{"compound": "InAlWO6", "space_group": "P-31c, No. 163", "method": "DFT (PBEsol)", "electron effective mass m* [m₀]": 0.94}
{"compound": "Sc5Co4Ge", "space_group": "P4/mmm", "method": "PET-OMat-S (machine-learned potential)", "VRH shear modulus G [GPa]": 42.38, "Hill-averaged Young's modulus [GPa]": 112.1, "elastic tensor component C11 [GPa]": 158.4, "elastic tensor component C12 [GPa]": 69.46, "elastic tensor component C13 [GPa]": 89.17, "elastic tensor component C33 [GPa]": 133.7}
{"compound": "Fe2Sb3", "space_group": "R-3c", "method": "rVV10", "remark": "doubtful: the run may have ended in a false, metastable or unconverged electronic or spin state", "MAE per atom (> 0 for easy axis) [meV per atom]": 0.111, "K_u [MJ/m³]": 0.880}
{"compound": "GeCN2", "space_group": "P6_3/mmc, No. 194", "method": "CHGNet 0.3.0 (machine-learned potential)", "cell volume per atom [Å³/atom]": 14.2}
{"compound": "KNaMnH6", "space_group": "I-4m2, No. 119", "method": "HSE06+SOC", "calculated E_g [eV]": 4.02}
{"compound": "Ba6Bi3N2", "space_group": "I4/mmm, No. 139", "system": "+1% uniaxial strain along [110]", "method": "hybrid DFT (HSE06)", "remark": "doubtful: it relaxed to a cell whose proportions differ from the given one's by over 8%", "calculated E_g [eV]": 0.00}
{"compound": "Y3Mn4Ge4", "space_group": "Immm, No. 71", "method": "DFT (r2SCAN)", "density of states within about 0.4 eV of the Fermi energy [states/eV per atom]": 0.597, "degree of spin polarisation around E_F [%]": -47.85, "highest spin magnetic moment among all atomic sites [μB]": 3.793}
{"compound": "LaTiP2", "space_group": "R-3m, No. 166", "method": "r2SCAN-L", "cell volume per atom [Å³/atom]": 20.6}